* In$_{2}$S$_{2}$Te [I4/mmm, no. 139]: PBE density of states within about 0.2 eV of the Fermi level 0.770 states/eV per atom
* ordered Ta$_{0.5}$Nb$_{0.5}$S$_{4}$ [P422, no. 89]: MACE-MPA-0 (machine-learned potential) (remark: without LO-TO splitting) top optical phonon 276 cm⁻¹
* SnHfS$_{4}$ [Pmma, no. 51]: r2SCAN density 4.728 g/cm³, mean distance to the nearest neighbour 2.489 Å
* CrTiC$_{2}$ [R-3m, no. 166]: SevenNet-l3i5 (machine-learned potential) bulk modulus 251 GPa